NbWSe2S2 (Pm, no. 6) was studied in PBE+D3(BJ), where its mixing energy relative to NbWS4 and NbWSe4 in the Pm structure equals 2.881 meV/atom.
NbWSeS3 (Cm, no. 8) was studied in DFT (LDA) (remark: doubtful: it includes the strain energy of another functional's geometry), where its mixing energy relative to NbWS4 and NbWSe4 in the Pm structure equals -1.972 meV/atom.